Computed values

Compound, Space group, System, Functional, Remark, Result, measured
Pd4Cu3Al2, I4/mmm, (105) surface, PBEsol, -, work function Φ 4.76 eV, -
zinc silicate, "I-42d, no. 122", -, PBE0, -, PBE0 band gap 5.46 eV, "Zn2SiO4 (willemite, R-3): band gap = 5.4 eV"
TlDy6Si2, "P-62m, no. 189", -, r2SCAN, 4f moments left out, maximum atomic magnetic moment μ_max 0.41 Bohr magnetons; saturation magnetisation μ_0M_s 0.24 T; abs(P(EF)) 91 %; magnetic energy difference ΔE = E_other − EFM (lowest-energy other order) 18 meV per magnetic atom, -
chalcopyrite lithium gallium telluride, "I-42d, no. 122", -, Boltzmann equation in r2SCAN+rVV10, -, "fraction of the phonon thermal conductivity carried by interband tunneling at 300 K (r2SCAN BTE) 1.39 %; ratio of largest to smallest principal lattice thermal conductivity at 300 K from the phonon Boltzmann equation at the r²SCAN level 1.36; κ_lat along the lowest-conductivity axis (T = 300 K, BTE, r²SCAN) 5.33 W/(m K); mean phonon Γ/ω at 300 K (r2SCAN BTE) 1.01 %; isotropically averaged lattice contribution to the thermal conductivity at 300 K (vdW-corrected r2SCAN) 5.97 W/(m K)", -
Y3Si5ON9, Pbcm, -, "a photodiode's simulation (drift-diffusion, with HSE06's gap and AMSET on r2SCAN's bands)", -, PD bandwidth 1.44 GHz; bandwidth-efficiency product 1.44 GHz; J_sat 126.2 A/cm²; quantum efficiency η at λ = 193 nm 100 %, -
alpha-trimanganese tetraoxide, -, wavelength: 671, HSE06 with independent particles, -, α_HSE06(671 nm) 0 per μm; independent-particle optical dielectric constant from the HSE06 band structure 4.40; Abbe value based on the HSE06 electronic structure 14.0, -
cubic Heusler GaMnNi2, -, -, r2SCAN+DMFT at 600 K with a fixed double counting, -, "resistivity change with the assumed scattering rate scaled by 0.1 38 %; paramagnetic PF (DMFT, 600 K) 0.4 μW/(cm K²); κel (DMFT, PM phase, T = 600 K) 17.7 W/(m K)", -
Zn2BaO3, "Cmc21, no. 36", -, HSE06, -, calculated bandgap energy 3.55 eV, -